1. platinum solute at the Σ3[1-10](112) symmetrical tilt grain boundary in body-centered cubic molybdenum, 0.73 nm² per solute atom: RPBE (remark: the same calculation in r2SCAN missed its lab check) min E_seg vs. substitutional solute in bulk Mo (E_seg < 0: segregation favored) -0.58 eV